Simulation summary

With DFT (PBEsol), we obtain for the band of the scissor of PH2 bonded to Si (one mode per cell) at the reacting site after the step PH3(g) → PH2* + H* (at the two atoms of one dimer (bare Si and bare Ge)) on clean Si(001)-(2×1) surface (2.4 nm² cell) (remark: not checked against measurements; the product may have lower forms) an infrared intensity (per cell, field normal to the surface) of 1.1 km/mol. With PBE0-D3(BJ)//ωB97X-D3(BJ), we obtain for gaseous WF2Cl (name: chlorodifluorotungsten) (remark: not checked against measurements) a vertical ionization energy of 8.84 eV, a vertical electron affinity of 1.15 eV, an adiabatic electron affinity of 1.17 eV and an anion vertical detachment energy of 1.28 eV.